SrPd2GaSi (P4/nmm)
functional: SevenNet-0 (machine-learned potential)
c44: 22.82 GPa
Poisson's ratio (Hill): 0.397
polycrystalline longitudinal sound velocity: 4.032 km s⁻¹
polycrystalline transverse sound velocity: 1.668 km s⁻¹
θD from the mean sound velocity: 208.7 K

Ba-Sr-Ni compound BaSrNi₆ (R-3m), (1,1) superlattice
functional: PET-OMat-S (machine-learned potential)
c44: 11.93 GPa
Poisson's ratio (Hill): 0.306

palladium platinum silicide (PdPtSi) (P6₃mc)
functional: PET-OMat-S (machine-learned potential)
c44: 79.37 GPa
highest Γ-point phonon frequency of the simulation cell: 319.0 cm-1
Poisson's ratio (Hill): 0.334
polycrystalline longitudinal sound velocity: 4.507 km s⁻¹
polycrystalline transverse sound velocity: 2.251 km s⁻¹
θD from the mean sound velocity: 302.9 K

SiSe₂ (silicon(IV) selenide) (I-42d)
functional: r²SCAN
c44: 29.22 GPa
Poisson's ratio (Hill): 0.215
polycrystalline longitudinal sound velocity: 3.502 km s⁻¹
polycrystalline transverse sound velocity: 2.110 km s⁻¹
θD from the mean sound velocity: 233.2 K

yttrium cadmium nitride (Y₃CdN) (P4/mmm)
functional: PET-OMat-S (machine-learned potential)
c44: 49.37 GPa
highest Γ-point phonon frequency of the simulation cell: 378.1 cm-1
Poisson's ratio (Hill): 0.259
polycrystalline longitudinal sound velocity: 4.462 km s⁻¹
polycrystalline transverse sound velocity: 2.546 km s⁻¹
θD from the mean sound velocity: 298.6 K

Pt-Rh-Mg-In compound Pt₃Rh₃Mg₄In₂ (P4/mmm), (1,1) superlattice
functional: GGA-PBEsol
c44: 93.42 GPa
Poisson's ratio (Hill): 0.312
polycrystalline longitudinal sound velocity: 4.536 km s⁻¹
polycrystalline transverse sound velocity: 2.369 km s⁻¹
θD from the mean sound velocity: 316.1 K

CaPd₂GeSi (I4mm)
functional: MACE-MPA-0 (machine-learned potential)
c44: 36.74 GPa
Poisson's ratio (Hill): 0.337
polycrystalline longitudinal sound velocity: 4.526 km s⁻¹
polycrystalline transverse sound velocity: 2.242 km s⁻¹
θD from the mean sound velocity: 284.1 K

Cs₂Al₂BiAsH₂ (P3m1), (1,1) superlattice
functional: GGA-PBEsol
c44: 17.28 GPa
Poisson's ratio (Hill): 0.268
polycrystalline longitudinal sound velocity: 3.249 km s⁻¹
polycrystalline transverse sound velocity: 1.829 km s⁻¹
θD from the mean sound velocity: 202.6 K